Calculated properties

Within transition-state theory on optB88-vdW//r²SCAN+rVV10, the reaction [C2H3O2]* + Hf(NO3)4 → NO3* + [C2H3O2]Hf(NO3)3* at a full inhibitor layer of acetic acid (bound by AcOH → C2H3O2* + ½ H2; 7.6 per nm²) on bare Ru(0001) (1.57 nm² cell, gas at 10 Pa) (remark: not checked against measurements; a product has no bond to the surface, and might desorb; an inhibitor lifts off the surface, over an unknown barrier; an unconfirmed saddle; the adsorbed precursor is ionized, so this holds only at about one per cell; the product can fall back, so it assumes a further step that takes 1 s; with estimated vibrations) is found to have a log10 of the net rate per site in s⁻¹ at 150 °C, ignoring competing reactions of 1.3, a log10 of the net rate per site in s⁻¹ at 250 °C, ignoring competing reactions of -1.8 and a log10 of the net rate per site in s⁻¹ at 350 °C, ignoring competing reactions of -3.9. H2O adsorbed on a full inhibitor layer of trichloro(propyl)silane (bound by Si(nPr)Cl3 → SiC3H7Cl2* + Cl*; 2.0 per nm²) on bare Cu(111) surface (1.48 nm² cell, gas at 10 Pa) was studied in transition-state theory on optB88-vdW//r²SCAN+rVV10 (remark: r2SCAN+rVV10 missed its lab check on layers' densities and losses; includes a rearrangement of the surface), where its log10 θeq of the intact molecule at 250 °C, neglecting reactions equals -8.9. Within rev-vdW-DF2, the surface reaction SiH4_ads + F_ads → SiH3_ads + HF_ads on Si-terminated tetragonal MoSi2(112) is found to have a r(Si···H) of the scissile bond in the transition structure of 1.87 angstrom, a H···F distance in the TS geometry (bond making) of 1.26 angstrom, a TS imaginary mode frequency with a frozen slab (absolute value) of 1068 1/cm, a transition-state net Bader charge of the adsorbate of -0.50 e and a zero-point energy contribution to the forward activation barrier of -0.10 eV. the gas-phase dissociative ionization e⁻ + TeMe(SH) → TeMe⁺ + SH + 2 e⁻ was studied in B2GP-PLYP-D3(BJ)//ωB97X-D3(BJ) (remark: not checked against measurements), where its thermochemical threshold at 0 K equals 10.46 eV. the 180° DW on (11-20) in wurtzite-type SiC (the armchair inversion boundary, at -4% biaxial strain across the polar axis) was studied in LDA on r²SCAN+rVV10 geometries (remark: not checked against measurements), where its areal energy density of the domain wall equals 685.7 mJ/m² and its Peierls energy barrier for one-step translation of the whole domain wall equals 712.6 mJ/m². Within r²SCAN+rVV10, a freestanding (001)-oriented antipolar Pbca Hf0.5Zr0.5O2 thin film with a thickness of 6 cation layers (indexed on a 10.0 × 5.2 × 5.1 Å cell, Hf and Zr in alternate planes, with 2 H2O taken up on each face per 53 Å² cell) (remark: not checked against measurements) is found to have an E_form from bulk monoclinic P21/c and free molecular H2O at 0 K of 194.4 meV per cation and a total energy of the corresponding bulk phase relative to the bulk m-phase (P21/c) of 22.0 meV per cation. Within B3LYP-D4/C-PCM, the first intermediate in the aqueous cleavage of the Zr-O bond of Zr(OH)3-OSi(OH)3 (a cluster model of a silicate of Zr) by F⁻ (3 further explicit waters, etchant at 1 mol/L, a path on which the metal first binds the new group; at this point: with the bond whole and a new group other than water on the metal) is found to have a Zr–O distance to the leaving group of 2.063 angstrom, an internuclear separation R(Zr–F) of the new bond of 2.035 angstrom and a bond angle between the newly attached and departing groups of 170 degrees. Within HSE06 ΔSCF on r²SCAN geometries, a cadmium dopant on a silicon site in beta-silicon nitride [P63/m] (charge -2, atom: N with 2 Si at 1.63 to 1.64 Å and 1 Cd at 2.07 Å, 2.1 Å from the defect) (remark: such values missed their lab check) is found to have a nitrogen 1s core-electron binding energy minus its value at the same site in the defect-free lattice of -2.65 eV and a N 1s BE shift referenced to the mean over N sites in the pristine host of -2.55 eV. Within PBEsol (partly with r²SCAN force constants) + T-matrix and Boltzmann transport, Sn on Zn's site in ZnInGaO4 [R3m] (ordered model, charge +2, no free-carrier scattering, averaged over directions) (remark: the same calculation in r2SCAN missed its lab check on dopants that give free carriers; the defect's scattering is probably a little low; the real, disordered material conducts heat much less well) is found to have a lattice thermal conductivity at room temperature for a defect concentration of 1 × 10¹⁷ cm⁻³ of 23.2 W m-1 K-1, a phonon thermal conductivity at room temperature and a defect density of 1 × 10¹⁸ cm⁻³ of 23.2 W m-1 K-1, a lattice thermal conductivity κl (300 K, 1e19 defects/cm³) of 22.8 W m-1 K-1, a lattice thermal conductivity at room temperature for a defect concentration of 1 × 10²⁰ cm⁻³ of 20.3 W m-1 K-1 and a κL at room temperature with 1 × 10²¹ defects/cm³ of 13.0 W m-1 K-1. The reaction Hf(NMe2)4 → Hf(NMe2)3* + NMe2* (dissociative adsorption) on bare hexagonal La2O3(0001) (1.20 nm² cell) was studied in ωB97M-V//r²SCAN+rVV10 (remark: r2SCAN+rVV10 missed its lab check on barriers; the saddle may be that of another motion), where its transition-state energy relative to the adsorbed state equals 1.14 eV, its transition state energy with respect to the isolated reactants equals -1.66 eV, its reverse activation barrier Ea(rev) equals 0.02 eV and its energetic span of the reaction path (largest rise from any state to a later one) equals 1.14 eV. A silicon dopant on a hafnium site in monoclinic hafnium oxide [P21/c] (net spin 0 μB at charge 0 and 1 μB at charge -1, in a metastable form at charge 0) was studied in DD-r²SCAN (remark: one vibration describes it poorly; such values missed their lab check), where its Huang–Rhys factor in charge state 0, starting from the geometry of charge state -1 equals 48, its ħω_eff, charge state q = 0, along the 0/-1 configuration coordinate equals 42 meV and its ħω_eff, charge state q = -1, along the 0/-1 configuration coordinate equals 31 meV. Within r²SCAN+rVV10, antipolar orthorhombic (Pbca) HfO2 with Sr on 3.12% of the cation sites and compensating vacancies on 1.56% of the O sites (clamped to the polar phase's (001) plane at -2% biaxial strain, in its own lowest orientation, one quasi-random Hf31SrO63 cell) (remark: not checked against measurements) is found to have a pseudocubic short-axis length of 4.922 angstrom, a second-longest pseudocubic lattice parameter of 5.138 angstrom and a longest pseudocubic lattice parameter of 5.247 angstrom. the decomposition of adsorbed SiH2Cl to adsorbed SiH2 and adsorbed Cl on silicon-terminated TiSi(210) (indexed with b < c < a) was studied in harmonic transition-state theory on optB88-vdW//rev-vdW-DF2 (remark: the same calculation in rev-vdW-DF2 missed its lab check on barriers), where its log10(k1/s⁻¹), forward step, T = 200 °C equals 12.3, its log10(k1/s⁻¹), forward step, T = 300 °C equals 12.4, its log10(k1/s⁻¹), forward step, T = 400 °C equals 12.5 and its lg(k_rev/s⁻¹) at 300 °C, site-normalised, unit coverages equals 10.6. Within scalar-relativistic Hartree-Fock, an isolated neutral Ti–Kr atom pair (lowest electronic state found, head-on collision, by centre-of-mass energy) (remark: not checked against measurements) is found to have an internuclear separation at closest approach for E = 1000 eV of 0.554 angstrom and an internuclear separation at closest approach for E = 3000 eV of 0.3843 angstrom. A technetium dopant on an indium site in bixbyite indium oxide [Ia-3] (in its lowest form at each charge) was studied in hybrid DFT (HSE06) (remark: the supercell may bias an open shell's anisotropy; not checked against measurements), where its lowest principal value of the defect elastic dipole, q = +1, Fermi energy at the valence-band maximum (expansion positive) equals -5.8 eV, its intermediate principal component of the defect elastic dipole in charge state +1, Fermi energy at the valence-band maximum, positive for a defect that expands the host equals -5.8 eV and its P_max(q = +1, EF = E_VBM), largest eigenvalue of the elastic dipole tensor (positive = expansion) equals -4.3 eV. The reaction TaCl5 → TaCl4* + Cl* at a full inhibitor layer of butanethiol (bound by BuSH → C4H9S* + ½ H2; 5.9 per nm²), less one molecule per cell, on bare Mo(110) surface (1.54 nm² cell) was studied in rev-vdW-DF2//r²SCAN+rVV10 (remark: not checked against measurements; the top may be a constrained point on the way into the layer), where its TS energy relative to separated reactants equals 0.14 eV. Within r²SCAN+rVV10, zincblende Ga0.75Sc0.25N with 4.17% Y cation substitution (stress-free, one quasi-random Ga34Sc12Y2N48 cell) is found to have a crystal volume per cation-sublattice site of 24.57 Å^3. an adatom of Ta on free-standing monolayer 2H-WSe2 was studied in hybrid DFT (HSE06) (remark: the same atoms are lower as another defect; not checked against measurements), where its binding energy of the free neutral atom to the sheet (positive if bound) equals 1.91 eV. Within PBEsol on rescaled r²SCAN geometries, a free-standing (0001) slab, 0.65 nm thick, of osmium [P63/mmc] (3 atomic layers, 300 K, current along [11-20]) (remark: not checked against measurements) is found to have a width-normalized ballistic conductance of 12.5 G₀/nm, an area-normalized ballistic conductance of 1.50 ×10¹⁵ S/m², an area-normalized ballistic conductance relative to bulk of 1.26 and a conductivity normalised by its bulk value at the same constant τ of 1.09. A Cl atom (bonded to Ni and 2 Al of the surface; one of 2 alike) of reacted Cl2 (split into 2 × Cl (on Al and Ni)) on clean NiAl(110) surface (coverage 1.08 per nm²) was studied in r²SCAN ΔSCF on r²SCAN+rVV10 geometries (remark: not checked against measurements; other products may be lower), where its Cl 2p3/2 XPS chemical shift referenced to Cl bonded to Cl in gas-phase Cl2, with the work function of the surface without adsorbate added equals -4.34 eV, its initial-state contribution to the Cl 2p3/2 core-level shift relative to Cl bonded to Cl in gas-phase Cl2 (work function of the adsorbate-free surface added) equals -0.68 eV and its Cl 2p3/2 binding-energy shift due to final-state effects (relative to Cl bonded to Cl in Cl2 gas, with the adsorbate-free surface's work function added) equals -3.66 eV. Boron at a substitutional site next to an iron interstitial defect in c-silicon (charge +1, spin 2, about Cs symmetry, nucleus: Fe with 1 B at 2.17 Å and 9 Si at 2.44 to 2.87 Å, part of the defect and with the most spin) was studied in PBEsol on HSE06 geometries, where its net unpaired spin inside the atomic Voronoi polyhedron equals 2.245 electrons. the reaction Rh(EtCp)(cod)* → Rh(cyclo[CH2CH2CHCHCH2CHCHCH])(EtCp)* + H* on Rh(111) (cod: 1,5-cyclooctadiene) was studied in harmonic transition-state theory on r²SCAN+rVV10//rev-vdW-DF2 (remark: the same calculation in rev-vdW-DF2 missed its lab check on barriers; the slab's lower magnetic state isn't used), where its log10(k1/s⁻¹), forward step, T = 200 °C equals 7.1, its log10(k1/s⁻¹), forward step, T = 300 °C equals 8.1, its log10(k1/s⁻¹), forward step, T = 400 °C equals 8.8, its lg(k_rev/s⁻¹) at 300 °C, site-normalised, unit coverages equals -11.1 and its log10 γ at 300 °C, γ = reaction probability per gas-surface collision equals 0.0. zincblende Al0.67Sc0.33N with 12.5% Gd cation substitution (stress-free, one quasi-random Al26Sc16Gd6N48 cell) was studied in HSE06 on r²SCAN+rVV10 geometries (remark: not checked against measurements), where its relative energy with respect to the wurtzite phase equals 144.5 meV per formula unit. Zn-site-doped ZnO (P63mc, [Mo]/([Mo]+[Zn]) = 2.78%, N_Mo = 1.2×10²¹ cm⁻³) (periodic array of neutral dopants, at the undoped r2SCAN lattice, site symmetry 3m, no spin-orbit coupling) was studied in HSE06 on r²SCAN geometries (remark: not checked against measurements), where its calculated ⟨E⟩ − Ev of the majority-spin impurity band in the bandgap equals 0.97 eV, its calculated in-gap impurity band minimum above the VBM (majority spin) equals 0.95 eV, its calculated majority-spin in-gap impurity band maximum above the valence band edge equals 0.99 eV, its occupancy of the majority-spin in-gap impurity band equals 100 %, its Mo contribution to the majority-spin impurity band in the band gap equals 68 % and its fraction of the majority-spin in-gap impurity band localized on the nearest neighbors of Mo equals 21 %. the aqueous cleavage of the In-O bond of In(OH)2(H2O)-OSn(OH)3 (a cluster model of an oxide of In, Ga, Zn or Sn, such as IGZO or ITO) by H3PO4 (3 further explicit waters, etchant at 1 mol/L, a path on which the metal first binds the new group) was studied in r²SCAN-D4/SMD//B3LYP-D4 (remark: this method missed its lab check; the metal has fewer neighbors than in many solids, so may react far more easily than its film; the metal may hold too few waters; ωB97M-V's barriers on metals are below measured ones; forms with a further bridge, which can be much lower, were left out), where its free energy of activation ΔG_act (25 °C, max. rise from reactants or any prior minimum) equals 38.9 kJ mol⁻¹ and its lg(k/s⁻¹) per bond from Eyring theory at 25 °C and c(etchant) = 1 mol/L equals 6.0. the short-circuited Ru(0001)/Pca2_1-Hf0.5Zr0.5O2(111)/Ru(0001) heterostructure (6 cation planes thick, ordered alloy, hcp Ru strained to fit the film, abrupt single-domain model, polarization counted from cubic fluorite, with 1/2 O removed and 1/2 N added for each outermost cation at its top interface, polarized toward the top interface) was studied in HSE06 band edges on the r²SCAN+rVV10 line-up (remark: this method missed its lab check), where its electron Schottky barrier height with polarization pointing away from the interface equals 2.20 eV, its Schottky barrier for electrons ΦBn (P toward the contact) equals 2.04 eV, its hole Schottky barrier height with polarization pointing away from the interface equals 3.54 eV and its p-type Schottky barrier with polarisation pointing towards the interface equals 3.70 eV. Within r²SCAN+rVV10, the reaction O-H* + (O)2HfCl2* → (O)3HfCl* + HCl (later ligand exchange; following O-H* + HfCl4 → O-HfCl3* + HCl and then O-H* + O-HfCl3* → (O)2HfCl2* + HCl; the grafted Hf is bonded to two O and two OH of the surface) on hydroxylated α-Al2O3(0001) with 15.3 bridging OH/nm² (1.37 nm² cell) (remark: not checked against measurements) is found to have a reaction energy including product desorption of 1.30 eV, a reaction energy to infinitely separated products (best site among those sampled) of 1.24 eV, a reaction energy to the adsorbed products, before desorption of 0.96 eV and a ΔE_des of the gaseous product of 0.34 eV. Within r²SCAN-D4//ωB97X-D3(BJ), gaseous GeCp2 (name: bis(cyclopentadienyl)germanium) (remark: not checked against measurements) is found to have an ionisation energy (vertical) of 7.61 eV, an adiabatic ionization energy (AIE) with the cation as a loose complex of fragments of 7.22 eV, an electron affinity (adiabatic, anion rearranged) of 0.36 eV and a vertical photodetachment energy of the anion in its rearranged form of 1.35 eV. an isolated Cu adatom at the B-type step (triangular microfacet) on Pt(111) was studied in RPBE (remark: the same calculation in r2SCAN+rVV10 missed its lab check on barriers; the program warned about an electronic state), where its terrace hopping barrier, upper terrace equals 0.153 eV, its energy barrier for hops parallel to the step, at its lower edge equals 0.238 eV, its Ea for step descent by hopping (initial state at the upper step edge) equals 0.379 eV, its excess energy of the hop-down transition state over the terrace-hop transition state equals 0.198 eV, its energy barrier for an adatom at the upper step edge to descend by exchange with a step-edge atom equals 0.808 eV and its additional step-edge barrier for exchange descent, taken as descent saddle energy minus terrace saddle energy equals 0.628 eV. The ligand transfer O* + BF3 → O-BF2* + F*, which hands F to a top Mo atom (originally bonded to 6 O) on pristine α-MoO3(010) (1.29 nm² cell) was studied in ωB97M-V//r²SCAN+rVV10 (remark: not checked against measurements; the slab may be too thin), where its E_ads before reaction (negative = bound) equals -0.26 eV. gaseous OBr2⁻ (doublet, anion of: oxygen dibromide) was studied in ωB97X-D3(BJ), where its Hirshfeld atomic charge of O equals -0.32 e, its lowest Hirshfeld partial charge on any Br atom equals -0.53 e, its most positive bromine Hirshfeld atomic charge equals -0.16 e, its integrated spin density on the O atom (Hirshfeld partitioning) equals 0.48, its lowest Hirshfeld spin population among the bromine atoms equals 0.05 and its highest Hirshfeld-partitioned spin population at a single Br center equals 0.47. A free-standing (111) slab, 0.2 nm thick, of cobalt [Fm-3m] (1 atomic layer, 300 K, current along [1-21]) was studied in r²SCAN on rescaled PBEsol geometries (remark: not checked against measurements), where its width-normalized ballistic conductance equals 5.78 G₀/nm, its area-normalized ballistic conductance equals 2.21 ×10¹⁵ S/m², its area-normalized ballistic conductance relative to bulk equals 1.74, its conductivity normalised by its bulk value at the same constant τ equals 1.75 and its majority-spin fraction of the ballistic conductance equals 28 %.